DFT results

## Cu₂Pt₃Ca (space group P6/mmm)
PET-OMat-S (machine-learned potential) results
frequency of the lowest Γ-point optical mode (negative values denote imaginary frequencies): 54.64 cm^-1

## Cu₂AgFrTeSe (space group C2/m), (2+2) SL
DFT-PBEsol results
Debye temperature (elastic): 123.4 K

## Al₆P₃As₂Sb (space group P4̄m2)
GFN1-xTB (tight binding) results
remark: without LO-TO splitting
highest phonon wavenumber at q = 0 (without LO–TO splitting): 426 cm^-1

## TaLaAs (space group P4/nmm)
SCAN results
cell volume per atom: 22.6 Å^3/atom